First-principles data

RPBE ΔSCF on r2SCAN+rVV10 geometries run on uncovered (110) face of molybdenum, surface Mo atom (bonded to H and 10 Mo, and to C and In of the adsorbate; 0.3 Å above the adsorbate-free surface's top heavy atom) beside the adsorbed product of the step InMe3 → InMe2* + Me*, surface coverage 0.89 nm⁻² (remark: its lab check passed, but had no case like this; the product may have lower forms) finished: molybdenum 3d5/2 electron binding energy below the Fermi level after calibration against a single experimental peak = 227.96 eV, Mo 3d5/2 CLS relative to the substrate component = 0.07 eV